Calculated properties

Crystal  Case  Method  Remark  Core-level Zn 2p3/2 binding-energy shift (relative to Zn bonded to 2 C in gaseous ZnMe2) [eV]
(0001)-oriented wurtzite-phase ZnO, surface-hydroxylated to 5.6 bridging OH groups/nm²  Zn atom (in CH3Zn; bonded to C, and to 2 O of the surface) of the adsorbed product of the step O-H* + ZnMe2 → O-ZnMe* + CH4, θ = 0.92 nm⁻²  HSE06 ΔSCF on r²SCAN+rVV10 geometries  not checked against measurements; the slab has an unscreened polarization field; the product may have lower forms  -3.77